Computed values

Compound & Symmetry & Theory & Remark & Energy of mixing from VS2 and CrS2 in the P-3m1 structure [meV/atom] \\
\hline
trigonal V2CrS6 & P-31m & MS1 & doubtful: it includes the strain energy of another functional's geometry & -6.235 \\